Calculated properties

formula  symmetry  case  theory  remark  result  experiment
aluminium arsenide  -  (110) slab, about 8 Å thick, with Sb for the outermost As  BLYP  -  VBM depth below vacuum 4.49 eV  -
L12 PtFe3  Pm-3m  -  DFT (PBE)  -  DOS near EF (about ±0.2 eV) 1.122 states/eV per atom; mean Fermi speed 3.091 10⁵ m/s; spin polarisation in the vicinity of the Fermi level -60.82 %; highest spin moment of any atom 2.719 μ_B  ordered moment 2.7 μB (ordered fcc, for Fe)
YScFe4  F-43m  V_Fe (q = 0), 24-atom cell, from the pure elements  DFT (LDA)  doubtful: it includes the strain energy of another functional's geometry  formation energy E_f 2.62 eV  -
ordered W0.5Mo0.5S1.5Se0.5  Cm  nanosheet, 2 layers  DFT (r2SCAN)  -  theoretical minimum direct energy gap 1.461 eV  -
ordered Sn0.5Ge1.5SiN4  Pm  V_Ge (q = 0) (site 1 of 3), 28-atom cell  PBE+D3(BJ)  -  theoretical largest gap near EF 1.008 eV; theoretical energy separation between the highest filled and lowest empty states 0.038 eV  -
CuSn4  Ccce  -  r²SCAN+SOC  doubtful: it includes the strain energy of another functional's geometry  enthalpy of formation 0.14 eV/atom  -
Ga7Te10  R32  V_Te (q = 0) (site 2 of 5), 34-atom cell  DFT (r2SCAN)  -  mean outward relaxation of the nearest neighbours around the defect -0.281 Å; greatest distance moved by any host atom 0.558 Å  -
Si7Ge2C2Sn3  Cm  -  WC  doubtful: it includes the strain energy of another functional's geometry  enthalpy of formation 0.31 eV/atom  -
calcium fluoride hydride  F-43m  (110) facet, 7.7 Å film  DFT (PBE)  -  electron affinity χ 1.02 eV  -
silver manganese phosphate  P-1  Sn_P (site 1 of 2), 1 in 4  TPSS  -  total spin moment per cell 19 μ_B; highest spin moment of any atom 4.535 μ_B  -
zirconium trialuminide  Fmmm  -  DFT (r2SCAN)  -  DOS near EF (about ±0.4 eV) 0.264 states/eV per atom  -
GaAl2N3  P3m1  Ga_Al (q = 0) (site 1 of 2), 24-atom cell, from the pure elements  DFT (LDA)  doubtful: it includes the strain energy of another functional's geometry  formation energy E_f 1.85 eV  -
ordered ZnS0.5Se0.5  P3m1  under +1% of biaxial strain in the (0001) plane  DFT (r2SCAN)  -  theoretical largest gap near EF 1.929 eV; theoretical energy separation between the highest filled and lowest empty states 1.929 eV  -
HfZr2Ti2N5  C2/m  neutral Ti vacancy, 30-atom cell, from the pure elements  DFT (r2SCAN)  -  formation energy E_f 2.23 eV  -
ordered Rb0.75Na0.25MgF3  Im-3m  Cu_i (q = 0), 40-atom cell  DFT (PBE)  -  total spin moment per cell 1 μ_B; highest spin moment of any atom 0.181 μ_B  -
NbW3Se2S2Te4  Pm  -  DFT (LDA)  doubtful  DOS near EF (about ±0.4 eV) 0.311 states/eV per atom  -